Calculated properties

When h-BN [P6_3/mmc, #194] ((0001) plane strained biaxially by -1.5%) is calculated with rev-vdW-DF2, the electron band mass is 0.52 m0.
When Al2NP [P-6m2] is calculated with PBE+D3(BJ), the electron band mass is 0.13 m0.
In experiments on SiC (phase not stated), the electron mass is 0.6 m_e (mean value). We ran DFT-r2SCAN on 8H-SiC and found that its electron band mass is 0.38 m0.
We ran WC on ordered Cd0.25Zn0.75S0.5Se0.5 [P3m1, #156] ((0001) plane strained biaxially by -1.2%) and found that its electron band mass is 0.11 m0.
We ran rev-vdW-DF2 on ordered WS1.5Te0.5 [P3m1, #156] (uniaxially strained by +1% along [1-100], zero transverse strain) and found that its electron band mass is 0.43 m0.
When Cd2ZrTiO4S2 [I4mm] is calculated with DFT (LDA), the electron band mass is 0.33 m0.
When Al2BN3 [P3m1, #156] is calculated with vdW-DF-cx (remark: doubtful), the electron band mass is 0.67 m0.
We ran DFT-PBEsol on alpha-CsSO2F ((001) plane strained biaxially by -3%) (remark: doubtful) and found that its electron band mass is 3.00 m0.
When CaAl2ZrO6 [R32] (at 1.5 GPa) is calculated with DFT-PBEsol (remark: doubtful), the electron band mass is 1.91 m0.
When Pb3ZrTi2O9 [P4mm, #99] (uniaxial strain ε = +1.6% along [001]) is calculated with DFT-PBE, the electron band mass is 1.01 m0.
When ordered Mg0.5Zn0.5Se [P-4m2, #115] (+1% biaxial strain parallel to (100), zero out-of-plane strain) is calculated with DFT-PBEsol, the electron band mass is 0.13 m0.
We ran DFT-r2SCAN on ordered TiPtGe0.5Si0.5 [P-4m2, #115] (remark: doubtful) and found that its electron band mass is 0.58 m0.
When BaAg2SnS4 [I222, #23] (+1% biaxial strain parallel to (001), zero out-of-plane strain) is calculated with DFT-PBEsol (remark: doubtful: the gap is so narrow that the bands may be inverted), the electron band mass is 0.31 m0.
When Pb2ZrTiO6 [I4mm] (-2% biaxial strain in the (001) plane) is calculated with DFT-PBEsol (remark: doubtful), the electron band mass is 0.86 m0.
We ran DFT-r2SCAN on In4BP5 [Cm, #8] (+2% biaxial strain parallel to (001), zero out-of-plane strain) and found that its electron band mass is 0.29 m0.
We ran DFT-r2SCAN on CdSiCS [P3m1, #156] (uniaxially strained by -1.5% along [0001], zero transverse strain) and found that its electron band mass is 0.32 m0.
Experimentally, unstrained TiO2 (anatase, I41/amd) has an electron mass of 1 m_e (smallest effective mass, slightly oxygen-deficient). When TiO2 [P3_221, #154] ((0001) plane strained biaxially by +2.4%) is calculated with DFT-PBEsol, the electron band mass is 1.14 m0.
We ran DFT-PBEsol on K2Sn2Se5 [C2/c, #15] (external pressure of 4.5 GPa) and found that its electron band mass is 0.39 m0.
We ran DFT-PBEsol on YNbO4 [P-4m2] (remark: doubtful) and found that its electron band mass is 0.59 m0.
We ran DFT-PBEsol on TiSiO4 [I4_1md, #109] and found that its electron band mass is 1.88 m0.
In the lab, Si3N4 (amorphous) shows an electron mass of 0.5 m_e (film, approximate value). When cubic Si3N4 ((001) plane strained biaxially by -1.5%) is calculated with r2SCAN+D3(BJ), the electron band mass is 0.38 m0.
When MgSn5O6 [Pm, #6] is calculated with r2SCAN+D3(BJ), the electron band mass is 0.46 m0.
When Hf2SnO6 [P-3m1, #164] is calculated with PW91, the electron band mass is 0.62 m0.
We ran DFT-PBEsol on ZrGeO4 [I4_1/a, #88] and found that its electron band mass is 0.86 m0.
We ran revTPSS on a sheet of GeSe (+0.75% uniaxial strain along a shortest lattice vector) and found that its electron band mass is 0.17 m0.
When InGa5N6 [R3, #146] ((11-20) plane strained biaxially by +0.8%) is calculated with DFT-PBE, the electron band mass is 0.12 m0.
We ran PBE+D3(BJ) on InGaTe2 [P-6m2] (remark: doubtful: the gap is so narrow that the bands may be inverted) and found that its electron band mass is 0.05 m0.
We ran optB86b-vdW on Ca4NSbBr2 [I-4m2, #119] (external pressure of 2 GPa) and found that its electron band mass is 0.39 m0.
We ran PW91 on AlB3P4 [P-43m, #215] and found that its electron band mass is 0.33 m0.
When thortveitite-type In2Si2O7 (uniaxial strain ε = +1.2% along [100]) is calculated with PBE+D3, the electron band mass is 0.35 m0.
We ran DFT (LDA) on ordered Ba0.5Ca0.5ZrO3 [I-42m, #121] and found that its electron band mass is 1.00 m0.
We ran DFT (LDA) on Ge4N4OS [Cm, #8] (uniaxial strain ε = +1% along [010]) and found that its electron band mass is 0.29 m0.